First-principles data

Si₃H₈* → SiH₃SiHSiH₃* + H* on Si-terminated C54-TiSi₂(111) with 8.8 Br/nm² preadsorbed, slab area 1.36 × 10⁻¹⁴ cm² per cell | rev-vdW-DF2 (remark: this method missed its lab check on clean surfaces' barriers; the layer has a lower arrangement that the search missed; the surface itself rearranges; counts from the reactant's rearranged layer; the top may be too high, as its layer is in a higher form than the reactant's; the search may have missed a lower arrangement of the layer; may include a further rebuilding of the surface; the layer is metastable) | ETS − E(gas-phase reactant): 1.66 eV
amorphous In-Ga mixed oxide with a molar In-to-Ga ratio of 1:5, O atom (neighbours Ga at 1.86 Å (which has 4 O), Ga at 1.93 Å (5 O), In at 2.06 Å (5 O); 3.76 Å from the defect) at an O vacancy (charge 0; the missing O was bonded to 3 Ga; nearest metals Ga at 1.5 Å, Ga at 1.6 Å, Ga at 2.3 Å, In at 3.5 Å and Ga at 3.7 Å) | LAK ΔSCF on r2SCAN geometries (remark: not checked against measurements; a learned potential made the glass) | XPS chemical shift ΔEb of the O 1s level relative to its mean in the defect-free film: -0.27 eV